{"formula": "Pb4SSe2Te", "sg": "I-42m, #121", "case": "in the Hg4SSe2Te lattice", "xc": "r²SCAN", "density of states within about 0.2 eV of the Fermi level [states/eV per atom]": 0.179}
{"formula": "Ba2SiSe2S2", "sg": "P21/m", "xc": "GLLB-SC", "calculated smallest direct gap [eV]": 4.509}
{"formula": "CsKInBi", "sg": "R3m", "xc": "r²SCAN", "elastic Debye temperature [K]": 96.70}
{"formula": "hexagonal WC", "sg": "P-6m2", "case": "-1.5% uniaxial strain along [11-20]", "xc": "LDA", "density of states within about 0.2 eV of the Fermi level [states/eV per atom]": 0.121}